At the LDA level, the (110) surface of Ti4CuGa5 (space group P4/m) (13.1 Å film) (remark: doubtful: it includes the strain energy of another functional's geometry) shows a surface energy of 2.25 J/m^2.